{"compound": "wurtzite AlAs", "space_group": "P63mc", "system": "(11-20) surface, 16.0 Å film", "method": "PBEsol", "surface energy [J/m²]": 0.7}